Computed values

When h-BN (under biaxial strain of -2.4% in the (0001) plane) is calculated with r²SCAN+rVV10, the ε_⊥ (normal to the (0001) plane) is 0.009 %.

When TiMnRhSi (space group F-43m) is calculated with HSE06 hybrid DFT, the c44 is 149.3 GPa, the Hill-averaged Poisson ratio is 0.242, the polycrystalline longitudinal elastic wave velocity v_l is 7.552 km/s, the transverse elastic wave velocity in the polycrystal is 4.404 km/s and the elastic Debye temperature θ_D is 627.3 K.

We ran DFT (PBEsol) on Ag6SbAsO8 (space group P23) and found that its enthalpy of formation is -0.55 eV per atom.

We ran r2SCAN meta-GGA on RbNa2H3 (space group Immm) (ε = +1.5% along [001], all other strain components zero) and found that its strain energy per atom is 0.450 meV per atom and its axial stress under uniaxial loading (tensile positive) is 0.511 GPa.

We ran DFT (PBEsol) on WMo2Cr (space group F-43m) (under biaxial strain of -2.25% in the (001) plane) and found that its volume is 14.0 Å3/atom.

When Ga2AlN2As (space group P3m1) (on the lattice of Ga2AlN2P) is calculated with MACE-MPA-0 (machine-learned potential) (remark: without LO-TO splitting), the top zone-centre optical mode is 634 cm-1.

We ran DFT (PBEsol) on Ge3Se (space group Cmcm) (remark: without LO-TO splitting) and found that its top zone-centre optical mode is 153 cm-1.

We ran r2SCAN meta-GGA on Cu3AsTe2Se2 (space group C2) and found that its electronic DOS in a window of about ±0.2 eV centered on the Fermi energy is 0.305 states/eV per atom.

When CsRbAuF6 (space group Cm) (+3% biaxial strain in the (010) plane, other dimensions held) is calculated with PET-MAD-S 1.6 (machine-learned potential), the lowest zone-center optical phonon frequency (negative if imaginary) is 53.59 cm-1.

We ran SG4 on V2MoCu (space group Fm-3m) (remark: without LO-TO splitting) and found that its top zone-centre optical mode is 260 cm-1.

We ran HISS on CaCu2Zn2B (space group P4/mmm) and found that its calculated E_gap is 0.00 eV.

When ScPdP (space group P-62m) is calculated with vdW-DF2, the electronic DOS in a window of about ±0.2 eV centered on the Fermi energy is 0.178 states/eV per atom.